Calculated properties

| Crystal | Symmetry | System | Method | Remark | Result |
|---|---|---|---|---|---|
| Ca6MoO8 | I4/mmm | In substituting for Ca, 1 in 12 | WC | doubtful: it includes the strain energy of another functional's geometry | substitutional energy 4.45 eV |
| Ca4In2O | I4_1/amd | - | DFT (PBEsol) | - | D(E) averaged from about 0.4 eV below to about 0.4 eV above EF 0.334 states/eV per atom |
| NiAs-type CoSb | P63/mmc | (11-20) surface, 9.6 Å film | DFT (LDA) | - | D(E) averaged from about 0.4 eV below to about 0.4 eV above EF 1.142 states/eV per atom |
| hexagonal GaTe | P6_3/mmc | substitutional Pt on the Te site, 1 in 16 | DFT (LDA) | doubtful: it includes the strain energy of another functional's geometry | substitutional energy 1.42 eV |
| NpOs2Si2 | I4/mmm | substitutional Cu on the Os site, 1 in 10 | DFT (LDA) | - | D(E) averaged from about 0.4 eV below to about 0.4 eV above EF 1.684 states/eV per atom; spin polarisation in the vicinity of the Fermi level 66.22 %; net spin magnetisation per cell 17.06 μB; highest spin moment of any atom 3.274 μB |
| ScPt4Al3 | R-3m | neutral Pt antisite on the Sc site, 32-atom cell | DFT (r2SCAN) | - | average outward displacement of the defect's nearest neighbors -0.041 Å; maximum atomic displacement in the host lattice 0.124 Å |
| YCo2BGe | I4mm | - | DFT (r2SCAN) | - | E_form -0.49 eV per atom |
| enargite-type Cu3PS4 | - | substitutional Hg on the Cu site (site 1 of 2), 1 in 12 | PET-OMat-S (machine-learned potential) | - | substitutional energy 1.23 eV |